Calculated properties

Calculations on tetragonal Sc₄RuIr₃ (I4/mmm) with r²SCAN yield a bulk modulus of 174 GPa.